Computed values

Task: estimate the rev-vdW-DF2//r2SCAN+rVV10 result for the etch step (*O)3Si(NH2) + HF(g) + H2O(g) → (*O)2SiF(NH2) + *OH + H2O(g) (HF breaking the Si-O back bond, with H2O as the proton's relay) on single-silanol-terminated (101) surface of α-cristobalite SiO2 with a hydroxyl density of 4.9 nm⁻² (1.63 nm² cell) (remark: not checked against measurements; a better way to the gas may need less).
Answer: desorption energy of the gas-phase product 0.48 eV

Task: estimate the rev-vdW-DF2//r2SCAN+rVV10 result for the etch step (*Si)SiCl3 + *Si-Cl → *Si-*Si + SiCl4(g) (SiCl4 leaving, with a neighbour's Cl; once the site has reacted with 2 Cl2) on (2×1) Si(100) with Cl on every dimer atom, one each (1.18 nm² cell) (remark: r2SCAN+rVV10 missed its lab check on desorption; a better way to the gas may need less; includes the strain of a crowded layer).
Answer: product desorption energy -0.06 eV